Calculated properties

HSE06-D3(BJ)//r²SCAN+rVV10 run on (0001) face of beta-Si3N4 carrying 6.0 NH2 and 6.0 NH groups per square nanometer, etch step (*N)2(*NH)ZrF + HCl(g) → (*N)2ZrClF···*NH2 (HCl adding across the Zr-N back bond (to *NH); Zr in place of the reacting Si atom; the site also has a dative bond to *NH), 1.50 nm² cell finished: computed electronic gap of the starting thin slab model, counting surface states = 4.35 eV, slab valence band maximum (VBM) including surface states, relative to vacuum, before reaction = -5.15 eV, lowest unoccupied level of the slab relative to the vacuum level before reaction = -0.80 eV, computed electronic gap of the thin product slab (surface states included, no gas-phase products present) = 4.51 eV, top of the slab's occupied states relative to vacuum at the end of the step, with any evolved gas removed = -5.65 eV, E_LUMO of the reacted slab (E_vac = 0, any gas product removed) = -1.15 eV
HSE06-D3(BJ)//r²SCAN+rVV10 run on α-cristobalite SiO2(101) with 4.9 single silanols per nm², reaction O-AlMeCl* + NH2 → O-AlCl(CH2)* + NH3 (hydrogen abstraction by a radical; following O-H* + AlMe2Cl → O-AlMeCl* + CH4; the grafted Al is bonded to one O and one OH of the surface), 1.63 nm² cell finished: computed E_gap (thin slab, incl. surface states, before reaction) = 6.39 eV, highest occupied orbital energy E_HOMO of the unreacted slab (vacuum level at zero) = -7.99 eV, slab LUMO energy relative to vacuum before the reaction step = -1.60 eV, computed E_LUMO − E_HOMO of the thin slab in the TS configuration (surface states counted) = 3.26 eV, computed HOMO–LUMO gap of the thin slab after reaction (including surface states, any gaseous by-product removed) = 3.88 eV, top of the slab's occupied states referenced to vacuum after the step once any gaseous product has left = -6.60 eV
r²SCAN+rVV10 run on Si(100)-(2×1), with one Cl on each dimer atom, etch step (*Si)2SnCl2 + HCl(g) → (*Si)SnCl3 + *SiH (HCl breaking the Sn-Si back bond; once the site has reacted with 1 Cl2; Sn in place of the reacting Si atom), 1.18 nm² cell (remark: includes the strain of a crowded layer; its k-points omit Γ, so the gap may be too wide) finished: computed electronic gap of the starting thin slab model, counting surface states = 1.34 eV, computed thin-slab band gap including surface states with the products adsorbed = 1.41 eV
HSE06-D3(BJ)//r²SCAN+rVV10 run on hexagonal La2O3(0001) surface, bare, etch step *OH + *OH → *O + H2O(g) (H2O forming from OH and a neighbouring OH; once the site has reacted with 2 HF), 1.20 nm² cell (remark: other bonds change too) finished: computed electronic gap of the thin product slab (surface states included, no gas-phase products present) = 5.22 eV, top of the slab's occupied states relative to vacuum at the end of the step, with any evolved gas removed = -6.38 eV, E_LUMO of the reacted slab (E_vac = 0, any gas product removed) = -1.16 eV
r²SCAN+rVV10 run on H/Si0.5Ge0.5(100)-(2×1) at a coverage of one H on each dimer atom, etch step (*GeH)(*Si)2SiH + H(g) → (*GeH)(*Si)SiH2 + *Si• (H• breaking the Si-Si back bond), at a site with one Si that starts bonded to H at 1.49, Si at 2.35, Si at 2.36 and Ge at 2.46 Å, whose 2.36 Å bond breaks, 1.22 nm² cell (remark: its k-points omit Γ, so the gap may be too wide; one random arrangement of the alloy) finished: computed electronic gap of the starting thin slab model, counting surface states = 1.68 eV, computed thin-slab band gap including surface states with the products adsorbed = 0.89 eV
HSE06-D3(BJ)//r²SCAN+rVV10 run on (2×1) Ge(100) with one hydrogen atom chemisorbed on each atom of the surface dimers, etch step (*Ge)2GeBr2 + HBr(g) → (*Ge)GeBr3 + *GeH (HBr breaking the Ge-Ge back bond; once the site has reacted with 1 HBr), 1.28 nm² cell (remark: its k-points omit Γ, so the gap may be too wide) finished: computed electronic gap of the starting thin slab model, counting surface states = 1.85 eV, slab valence band maximum (VBM) including surface states, relative to vacuum, before reaction = -5.42 eV, lowest unoccupied level of the slab relative to the vacuum level before reaction = -3.57 eV, computed electronic gap of the thin product slab (surface states included, no gas-phase products present) = 1.73 eV, top of the slab's occupied states relative to vacuum at the end of the step, with any evolved gas removed = -5.65 eV, E_LUMO of the reacted slab (E_vac = 0, any gas product removed) = -3.92 eV
HSE06-D3(BJ)//r²SCAN+rVV10 run on bare (110)-oriented GaAs substrate, etch step *GaCl + Cl2(g) → *GaCl-Cl + Cl (on 1 As), where Cl is shared with Ga (Cl2 splitting its Cl-Cl bond; once the site has reacted with 1 Cl2), 1.35 nm² cell (remark: its k-points omit Γ, so the gap may be too wide) finished: computed electronic gap of the starting thin slab model, counting surface states = 2.06 eV, slab valence band maximum (VBM) including surface states, relative to vacuum, before reaction = -6.12 eV, lowest unoccupied level of the slab relative to the vacuum level before reaction = -4.07 eV, computed thin-slab band gap including surface states with the products adsorbed = 1.99 eV
HSE06-D3(BJ)//r²SCAN+rVV10 run on hydroxylated α-Al2O3(0001), with 15.3 bridging OH per nm², reaction O-H* + O-In(OH)2* → (O)2In(OH)* + H2O (condensation; following O-H* + InMe3 → O-InMe2* + CH4 and then O-InMe2* + H2O → O-InMe(OH)* + CH4 and then O-InMe(OH)* + H2O → O-In(OH)2* + CH4; the grafted In is bonded to one O and two OH of the surface), 1.37 nm² cell finished: computed E_gap (thin slab, incl. surface states, before reaction) = 5.42 eV, highest occupied orbital energy E_HOMO of the unreacted slab (vacuum level at zero) = -6.57 eV, slab LUMO energy relative to vacuum before the reaction step = -1.16 eV, computed E_LUMO − E_HOMO of the thin slab in the TS configuration (surface states counted) = 5.14 eV, computed HOMO–LUMO gap of the thin slab after reaction (including surface states, any gaseous by-product removed) = 4.83 eV, top of the slab's occupied states referenced to vacuum after the step once any gaseous product has left = -6.47 eV
HSE06-D3(BJ)//r²SCAN+rVV10 run on 4H-SiC(000-1), with one H on each top C atom, etch step (*Si)CH3 + *Si-H → *Si-*Si + CH4(g) (CH4 leaving, with a neighbour's H; once the site has reacted with 2 H2), 0.98 nm² cell (remark: on the hexagonally stacked one of this polytype's two terraces) finished: computed electronic gap of the starting thin slab model, counting surface states = 3.47 eV, slab valence band maximum (VBM) including surface states, relative to vacuum, before reaction = -4.69 eV, lowest unoccupied level of the slab relative to the vacuum level before reaction = -1.22 eV, computed thin-slab energy gap at the reaction saddle point, taking surface states into account = 2.41 eV
HSE06-D3(BJ)//r²SCAN+rVV10 run on H:Si(001)-2×1, neutral In atom on Si's site, 2.36 nm² cell (remark: its electronic state is in doubt; its k-points omit Γ, so the gap may be too wide) finished: computed gap of the thin slab with its surface states (with In in the fourth atomic layer (between the dimer rows)) = 0.27 eV, highest occupied level of the slab (with In in the fourth atomic layer (between the dimer rows), relative to vacuum) = -5.18 eV, lowest unoccupied level of the slab (with In in the fourth atomic layer (between the dimer rows), relative to vacuum) = -4.91 eV, computed gap of the thin slab with its surface states (with In in the fourth atomic layer (under a dimer row)) = 0.30 eV, highest occupied level of the slab (with In in the fourth atomic layer (under a dimer row), relative to vacuum) = -5.18 eV, lowest unoccupied level of the slab (with In in the fourth atomic layer (under a dimer row), relative to vacuum) = -4.88 eV
HSE06-D3(BJ)//r²SCAN+rVV10 run on hydroxylated monoclinic ZrO2(001) with 7.5 bridging OH per nm², etch step *Zr + *OH + HF(g) + HF(g) → *Zr-F + HF(g) + H2O(g) (HF turning OH into H2O, with a second HF as the proton's relay), 1.07 nm² cell finished: computed electronic gap of the starting thin slab model, counting surface states = 5.52 eV, slab valence band maximum (VBM) including surface states, relative to vacuum, before reaction = -7.86 eV, lowest unoccupied level of the slab relative to the vacuum level before reaction = -2.35 eV, computed electronic gap of the thin product slab (surface states included, no gas-phase products present) = 5.44 eV, top of the slab's occupied states relative to vacuum at the end of the step, with any evolved gas removed = -8.08 eV, E_LUMO of the reacted slab (E_vac = 0, any gas product removed) = -2.65 eV